DFT results

Formula  Space group  Functional  Largest atomic moment [μB]  Magnetisation [T]  Lead of parallel spins over the best other order [meV per magnetic atom]
orthorhombic FeAlRh2O6  Pmma  r2SCAN+U  3.79  0.00  -125